Computed values

Zr on Hf's site next to a vacancy of O in HfO2 (Pca21) (charge -1, spin 1/2, on the O site with 4 Hf at a mean 2.18 Å, about C1 symmetry, nucleus: Hf with 6 O at 2.04 to 2.22 Å, 3.36 Å from the atom with the most spin) was studied in PBEsol on HSE06 geometries (remark: hardly checked against measurements for such a metal; the electron may be partly the host's own; the orbital term is left out, and may be large; the isotropic part lacks core polarization), where its isotropic ¹⁷⁷Hf hyperfine coupling a equals 46.7 MHz and its axial ¹⁷⁷Hf hyperfine coupling b (A∥ = a + 2b) equals 4.63 MHz.